{"formula": "gallium monoarsenide", "case": "Mo dopant on a Ga site, q = +1, 2S = 2, no scattering by free electrons or holes", "xc": "HSE06 (partly with r²SCAN force constants) + T-matrix and Boltzmann transport", "remark": "the same calculation in r2SCAN missed its lab check on dopants that give free carriers; the defect's scattering is probably a little low; leaves out scattering by the defect's spin or reorientation; from a small supercell, whose images affect the defect strongly", "phonon thermal conductivity at 300 K and a defect density of 1 × 10¹⁷ cm⁻³ [W m-1 K-1]": 46.2, "κph (T = 300 K, n_def = 1 × 10¹⁸ cm⁻³) [W m-1 K-1]": 46.0, "κL at 300 K with 1 × 10¹⁹ defects/cm³ [W m-1 K-1]": 44.0, "lattice thermal conductivity at 300 K for a defect concentration of 1 × 10²⁰ cm⁻³ [W m-1 K-1]": 33.3, "phononic thermal conductivity at 300 K with 1 × 10²¹ defects per cubic centimetre [W m-1 K-1]": 15.5}
{"formula": "gallium(III) antimonide", "case": "F dopant on a Sb site, 1×10²⁰ cm⁻³ neutral defects, fluorine relaxed off-site into a vacancy–interstitial-like configuration", "xc": "r²SCAN + T-matrix and Boltzmann transport", "remark": "this method missed its lab check", "lattice thermal conductivity κL at 300 K in the mass-only approximation for defect scattering [W m-1 K-1]": 27.1, "LTC at 300 K with the defect modelled solely by changes in interatomic force constants [W m-1 K-1]": 11.2}
{"formula": "gallium mononitride", "case": "W dopant on a Ga site, defect charge +3, concentration 1e20 cm⁻³, carrier-phonon scattering not included", "xc": "r²SCAN + T-matrix and Boltzmann transport", "remark": "this method missed its lab check on dopants that give free carriers; the defect's scattering is probably a little low", "phonon thermal conductivity normal to the c-axis at 300 K [W m-1 K-1]": 90.5, "κL ∥ c at 300 K [W m-1 K-1]": 84.4}
{"formula": "zinc monoxide", "case": "Na dopant on a Zn site, defects of charge -1, no scattering by free electrons or holes, mean over crystal directions", "xc": "r²SCAN + T-matrix and Boltzmann transport", "remark": "this method missed its lab check on dopants that give free carriers; the defect's scattering is probably a little low", "phonon thermal conductivity at 300 K and a defect density of 1 × 10¹⁷ cm⁻³ [W m-1 K-1]": 48.1, "κph (T = 300 K, n_def = 1 × 10¹⁸ cm⁻³) [W m-1 K-1]": 48.0, "κL at 300 K with 1 × 10¹⁹ defects/cm³ [W m-1 K-1]": 47.0, "lattice thermal conductivity at 300 K for a defect concentration of 1 × 10²⁰ cm⁻³ [W m-1 K-1]": 39.7, "phononic thermal conductivity at 300 K with 1 × 10²¹ defects per cubic centimetre [W m-1 K-1]": 19.5}
{"formula": "4H-carborundum", "sg": "P6₃mc", "case": "Au dopant on a C site, 4H structure, h site of the C sublattice, defect charge +3, 1 × 10^20 defects per cm³, scattering by free carriers omitted, mean over directions", "xc": "PBEsol (partly with r²SCAN force constants) + T-matrix and Boltzmann transport", "remark": "the same calculation in r2SCAN missed its lab check on dopants that give free carriers; the defect's scattering is probably a little low; from a small supercell, whose images affect the defect strongly", "LTC at 300 K with the defect modelled solely by changes in interatomic force constants [W m-1 K-1]": 192}
{"formula": "wurtzite beryllium monoxide", "sg": "P6₃mc", "case": "Li dopant on a Be site, charge state -1, free-carrier scattering neglected, defect concentration 1 × 10²⁰ cm⁻³, directionally averaged", "xc": "r²SCAN + T-matrix and Boltzmann transport", "remark": "this method missed its lab check on dopants that give free carriers; the defect's scattering is probably a little low", "LTC at 300 K with the defect modelled solely by changes in interatomic force constants [W m-1 K-1]": 225}
{"formula": "zinc-blende boron monophosphide", "case": "Y dopant on a B site, neutral charge state, relaxed off-site Y, defect density 1e20 cm^-3", "xc": "PBEsol (partly with r²SCAN force constants) + T-matrix and Boltzmann transport", "remark": "the same calculation in r2SCAN missed its lab check; may not be converged in the phonon mesh; from a small supercell, whose images affect the defect strongly", "lattice thermal conductivity κL at 300 K for a boundary mean free path of 20 nm [W m-1 K-1]": 23.3, "lattice thermal conductivity κL at 300 K for a boundary mean free path of 100 nm [W m-1 K-1]": 45.4, "lattice thermal conductivity κL at 300 K for a boundary mean free path of 1000 nm [W m-1 K-1]": 66.2}
{"formula": "C", "sg": "Fd-3m", "case": "F on C's site, neutral, 1 unpaired electron, 1e20 defects/cm³", "xc": "PBEsol (partly with r²SCAN force constants) + T-matrix and Boltzmann transport", "remark": "the same calculation in r2SCAN missed its lab check; leaves out scattering by the defect's spin or reorientation; from a small supercell, whose images affect the defect strongly", "lattice thermal conductivity κL at 300 K for a boundary mean free path of 20 nm [W m-1 K-1]": 62.9, "lattice thermal conductivity κL at 300 K for a boundary mean free path of 100 nm [W m-1 K-1]": 160, "lattice thermal conductivity κL at 300 K for a boundary mean free path of 1000 nm [W m-1 K-1]": 299}
{"formula": "β-trisilicon tetranitride", "case": "Sn dopant on a Si site, q = -2, Sn relaxed into a vacancy–Sn_i-like complex, phonon–electron scattering omitted, n_def = 1 × 10^20 cm^-3, directional avg.", "xc": "PBEsol (partly with r²SCAN force constants) + T-matrix and Boltzmann transport", "remark": "the same calculation in r2SCAN missed its lab check on dopants that give free carriers; this method makes the pure crystal's conductivity far too high", "lattice thermal conductivity κL at 300 K in the mass-only approximation for defect scattering [W m-1 K-1]": 73.0}
{"formula": "aluminium nitride", "case": "Ni interstitial defect, isotropic average, with 1e20 neutral defects per cm³", "xc": "r²SCAN + T-matrix and Boltzmann transport", "remark": "this method missed its lab check", "lattice thermal conductivity κL at 300 K for a boundary mean free path of 20 nm [W m-1 K-1]": 28.3, "lattice thermal conductivity κL at 300 K for a boundary mean free path of 100 nm [W m-1 K-1]": 58.1, "lattice thermal conductivity κL at 300 K for a boundary mean free path of 1000 nm [W m-1 K-1]": 95.1}
{"formula": "ZnInGaO4", "sg": "R3m", "case": "Fe on In's site, ordered model, neutral, 5 unpaired electrons, 1e20 defects/cm³, averaged over directions", "xc": "r²SCAN + T-matrix and Boltzmann transport", "remark": "this method missed its lab check; leaves out scattering by the defect's spin or reorientation; the real, disordered material conducts heat much less well", "lattice thermal conductivity κL at 300 K for a boundary mean free path of 20 nm [W m-1 K-1]": 5.52, "lattice thermal conductivity κL at 300 K for a boundary mean free path of 100 nm [W m-1 K-1]": 9.82, "lattice thermal conductivity κL at 300 K for a boundary mean free path of 1000 nm [W m-1 K-1]": 16.6}
{"formula": "indium monoarsenide", "case": "Se dopant on an As site, defect charge +1, concentration 1e20 cm⁻³, carrier-phonon scattering not included", "xc": "r²SCAN + T-matrix and Boltzmann transport", "remark": "this method missed its lab check on dopants that give free carriers; the defect's scattering is probably a little low; the host's gap nearly or wholly closes in this functional", "lattice thermal conductivity κL at 300 K for a boundary mean free path of 20 nm [W m-1 K-1]": 3.16, "lattice thermal conductivity κL at 300 K for a boundary mean free path of 100 nm [W m-1 K-1]": 6.93, "lattice thermal conductivity κL at 300 K for a boundary mean free path of 1000 nm [W m-1 K-1]": 14.0}
{"formula": "BN", "sg": "F-43m", "case": "P on B's site, charge +2, no free-carrier scattering", "xc": "PBEsol (partly with r²SCAN force constants) + T-matrix and Boltzmann transport", "remark": "the same calculation in r2SCAN missed its lab check on dopants that give free carriers; the defect's scattering is probably a little low", "phonon thermal conductivity at 300 K and a defect density of 1 × 10¹⁷ cm⁻³ [W m-1 K-1]": 868, "κph (T = 300 K, n_def = 1 × 10¹⁸ cm⁻³) [W m-1 K-1]": 858, "κL at 300 K with 1 × 10¹⁹ defects/cm³ [W m-1 K-1]": 784, "lattice thermal conductivity at 300 K for a defect concentration of 1 × 10²⁰ cm⁻³ [W m-1 K-1]": 518, "phononic thermal conductivity at 300 K with 1 × 10²¹ defects per cubic centimetre [W m-1 K-1]": 230}
{"formula": "gallium monophosphide", "case": "Y dopant on a Ga site, charge-neutral", "xc": "PBEsol (partly with r²SCAN force constants) + T-matrix and Boltzmann transport", "remark": "the same calculation in r2SCAN missed its lab check; from a small supercell, whose images affect the defect strongly", "phonon thermal conductivity at 300 K and a defect density of 1 × 10¹⁷ cm⁻³ [W m-1 K-1]": 95.5, "κph (T = 300 K, n_def = 1 × 10¹⁸ cm⁻³) [W m-1 K-1]": 86.4, "κL at 300 K with 1 × 10¹⁹ defects/cm³ [W m-1 K-1]": 59.8, "lattice thermal conductivity at 300 K for a defect concentration of 1 × 10²⁰ cm⁻³ [W m-1 K-1]": 30.3, "phononic thermal conductivity at 300 K with 1 × 10²¹ defects per cubic centimetre [W m-1 K-1]": 12.6}
{"formula": "cubic BAs", "sg": "F-43m", "case": "Zn on B's site, charge -1, no free-carrier scattering, 1e20 defects/cm³", "xc": "r²SCAN + T-matrix and Boltzmann transport", "remark": "this method missed its lab check on dopants that give free carriers", "lattice thermal conductivity κL at 300 K in the mass-only approximation for defect scattering [W m-1 K-1]": 264, "LTC at 300 K with the defect modelled solely by changes in interatomic force constants [W m-1 K-1]": 211}
{"formula": "β-gallium sesquioxide", "sg": "C2/m", "case": "V_O, orientation-averaged, tetracoordinated oxygen site, charge-neutral, 1×10²⁶ defects/m³", "xc": "HSE06 (partly with r²SCAN force constants) + T-matrix and Boltzmann transport", "remark": "the same calculation in r2SCAN missed its lab check; a lower structure may have been missed; this charge state may not be the stable one", "lattice thermal conductivity κL at 300 K for a boundary mean free path of 20 nm [W m-1 K-1]": 5.02, "lattice thermal conductivity κL at 300 K for a boundary mean free path of 100 nm [W m-1 K-1]": 7.62, "lattice thermal conductivity κL at 300 K for a boundary mean free path of 1000 nm [W m-1 K-1]": 11.2}
{"formula": "rutile germanium(IV) oxide", "case": "Cl dopant on an O site, defect charge +1, concentration 1e20 cm⁻³, carrier-phonon scattering not included", "xc": "r²SCAN + T-matrix and Boltzmann transport", "remark": "this method missed its lab check on dopants that give free carriers; the defect's scattering is probably a little low; rough, as an atom is too loosely held to be harmonic", "phonon thermal conductivity normal to the c-axis at 300 K [W m-1 K-1]": 35.3, "κL ∥ c at 300 K [W m-1 K-1]": 57.8}
{"formula": "zinc-blende GeSi", "case": "Ru dopant on a Si site, ordered host, 1×10²⁰ defects per cm³ in charge state 0", "xc": "PBEsol (partly with r²SCAN force constants) + T-matrix and Boltzmann transport", "remark": "the same calculation in r2SCAN missed its lab check; from a small supercell, whose images affect the defect strongly; the real, disordered material conducts heat much less well", "lattice thermal conductivity κL at 300 K in the mass-only approximation for defect scattering [W m-1 K-1]": 61.3, "LTC at 300 K with the defect modelled solely by changes in interatomic force constants [W m-1 K-1]": 72.3}
{"formula": "monoclinic zirconium(IV) oxide", "sg": "P2₁/c", "case": "Sb dopant on a Zr site, charge state +1, free-carrier scattering neglected, defect concentration 1 × 10²⁰ cm⁻³, directionally averaged", "xc": "HSE06 (partly with r²SCAN force constants) + T-matrix and Boltzmann transport", "remark": "the same calculation in r2SCAN missed its lab check on dopants that give free carriers; the host's anharmonic force constants fit less well than usual", "lattice thermal conductivity κL at 300 K in the mass-only approximation for defect scattering [W m-1 K-1]": 11.0}
{"formula": "elemental silicon", "case": "Er on a lattice site, q = -1, Er relaxed off-site, no electron–phonon scattering, defect density 1e20 cm⁻³", "xc": "PBEsol (partly with r²SCAN force constants) + T-matrix and Boltzmann transport", "remark": "the same calculation in r2SCAN missed its lab check on dopants that give free carriers; from a small supercell, whose images affect the defect strongly; rough, as it relaxed to another structure than r2SCAN's; that move may be an artifact of one k-point; rough, as its distortion may be an artifact of one k-point", "lattice thermal conductivity κL at 300 K for a boundary mean free path of 20 nm [W m-1 K-1]": 9.31, "lattice thermal conductivity κL at 300 K for a boundary mean free path of 100 nm [W m-1 K-1]": 14.2, "lattice thermal conductivity κL at 300 K for a boundary mean free path of 1000 nm [W m-1 K-1]": 17.8}
{"formula": "monoclinic HfO2", "sg": "P21/c", "case": "Ca on Hf's site, charge -2, no free-carrier scattering, 1e20 defects/cm³, averaged over directions", "xc": "HSE06 (partly with r²SCAN force constants) + T-matrix and Boltzmann transport", "remark": "the same calculation in r2SCAN missed its lab check on dopants that give free carriers; the defect's scattering is probably a little low; the host's anharmonic force constants fit less well than usual", "LTC at 300 K with the defect modelled solely by changes in interatomic force constants [W m-1 K-1]": 11.7}
{"formula": "indium mononitride", "case": "V_In, charge state -3, free-carrier scattering neglected, defect concentration 1 × 10²⁰ cm⁻³, directionally averaged", "xc": "r²SCAN + T-matrix and Boltzmann transport", "remark": "this method missed its lab check on dopants that give free carriers; the defect's scattering is probably a little low; a lower structure may have been missed; this charge state may not be the stable one", "lattice thermal conductivity κL at 300 K for a boundary mean free path of 20 nm [W m-1 K-1]": 7.47, "lattice thermal conductivity κL at 300 K for a boundary mean free path of 100 nm [W m-1 K-1]": 12.9, "lattice thermal conductivity κL at 300 K for a boundary mean free path of 1000 nm [W m-1 K-1]": 20.2}
{"formula": "indium monophosphide", "case": "Ni interstitial defect, electrically neutral, 1x10^20 defects/cc", "xc": "r²SCAN + T-matrix and Boltzmann transport", "remark": "this method missed its lab check", "lattice thermal conductivity κL at 300 K for a boundary mean free path of 20 nm [W m-1 K-1]": 3.40, "lattice thermal conductivity κL at 300 K for a boundary mean free path of 100 nm [W m-1 K-1]": 6.58, "lattice thermal conductivity κL at 300 K for a boundary mean free path of 1000 nm [W m-1 K-1]": 11.5}
{"formula": "bixbyite diindium trioxide", "sg": "Ia-3", "case": "Fe interstitial defect, charge state +3, 5 unpaired electrons, free-carrier scattering neglected, defect concentration 1 × 10²⁰ cm⁻³", "xc": "PBEsol (partly with r²SCAN force constants) + T-matrix and Boltzmann transport", "remark": "the same calculation in r2SCAN missed its lab check on dopants that give free carriers; the defect's scattering is probably a little low; leaves out scattering by the defect's spin or reorientation; rough, as an atom is too loosely held to be harmonic", "κL (300 K, massless defect, IFC perturbation only) [W m-1 K-1]": 5.50}